DFT results

| Crystal | Space group | Functional | Remark | Lowest zone-centre optic mode frequency (negative when imaginary) [cm⁻¹] |
|---|---|---|---|---|
| HgZn₂SSe₂ | Cm, no. 8 | DFT (PBEsol) | - | 34.79 |
| Mg₆CuZn | I4/mmm, no. 139 | DFT (PBEsol) | - | 58.47 |
| Mo₂RuCu | P4mm, no. 99 | MACE-MPA-0 (machine-learned potential) | - | 19.52 |
| Co₂Pt₂Ni₃ | C2/m, no. 12 | PET-OMat-S (machine-learned potential) | - | 98.27 |
| CrCo5 | C2/m | DFT (PBEsol) | doubtful | 187.6 |
| Hf₂ZrS₄Se₂ | Cm, no. 8 | rVV10 | - | 52.05 |
| YFeIrSi2 | I-4m2 | DFT (PBEsol) | - | 146.4 |
| ordered Hf₀.₂Ti₀.₈C | I4/m, no. 87 | MACE-MPA-0 (machine-learned potential) | - | 202.5 |
| BaRhB | P4/nmm | PET-OMat-S (machine-learned potential) | - | 45.24 |
| Ta₄Pt | I4/m, no. 87 | PET-OMAD-S (machine-learned potential) | - | 90.07 |
| CaMg5Ga2 | Immm | SevenNet-0 (machine-learned potential) | doubtful: it relaxed to a cell whose proportions differ from the given one's by over 8% | 76.77 |
| Ga2SSe2 | Cm | DFT (PBEsol) | - | 42.46 |
| Zr5Ru4Ni | P4/mmm | MACE-MPA-0 (machine-learned potential) | - | 43.75 |
| Y₆Rh₅Ga | Immm, no. 71 | DFT (PBEsol) | - | 57.01 |
| ordered Cd₀.₈Hg₀.₂S₀.₆Se₀.₄ | Imm2, no. 44 | DFT (PBEsol) | - | 26.93 |
| TiTa₂NbMo₄ | R-3m, no. 166 | MACE-MPA-0 (machine-learned potential) | - | 108.9 |